Computed values

rhombohedral perovskite AlBiO3 | r2SCAN+D4 | average volume per atom 10.9 Å3/atom
MoGeSi (Cmmm), under uniaxial strain of -2.4% in the [001] direction | revPBE | electronic density of states near the Fermi level (within about 0.2 eV) 0.159 states/eV per atom
KCu3O2 (R-3m) | MACE-MPA-0 (machine-learned potential) | K0 37 GPa
GaInPAs (R3m) | PET-OMat-S (machine-learned potential) (remark: without LO-TO splitting) | highest-frequency Γ mode without LO–TO splitting 304 cm⁻¹
SnSi2 (Cm) | PET-OMat-S (machine-learned potential) | average volume per atom 25.1 Å3/atom
WTiO5 (Pmn2_1) | PET-OMat-S (machine-learned potential) | K0 158 GPa
PbSiC2 (R3m) | PBE+D3(BJ) (remark: doubtful: it includes the strain energy of another functional's geometry) | ΔHf 0.83 eV per atom
MgHgS2 (R3m), -2.4% biaxial strain in the (0001) plane | PBEsol | out-of-plane strain ε⊥ for the (0001) orientation 2.328 %
ZrHfN2F2 (P-4m2), under uniaxial strain of +1% in the [110] direction | PBEsol | computed bandgap 3.34 eV
NbMoCSi (R3m) | LDA (remark: doubtful: it includes the strain energy of another functional's geometry) | ΔHf -0.30 eV per atom
AgLi3H4 (R-3m) | PBEsol | computed bandgap 1.07 eV
PbMgGe2N4 (Cm), pressure: 5 GPa | PBE | lattice constant a 9.057 Å | b 5.590 Å | c-axis lattice parameter 5.192 Å | volumetric mass density 6.578 g/cc | mean nearest-neighbour (NN) spacing 1.924 Å | shortest Pb nearest-neighbour distance 2.289 Å
LiSi2 (I4/mcm) | PBEsol | electronic density of states near the Fermi level (within about 0.2 eV) 0.322 states/eV per atom
HfZrO4 (P-4m2), -0.8% uniaxial strain along [001] | PBE | computed bandgap 4.19 eV
CuCsCl3 (C222_1), (001) in-plane biaxial strain of +0.5% | SevenNet-0 (machine-learned potential) | E_strain 0.116 meV per atom | average of the two in-plane principal stresses (tension taken as positive) 0.129 GPa
AuBS2 (I-42d) | PBEsol | directionally averaged hole effective mass (harmonic mean) 0.641 m0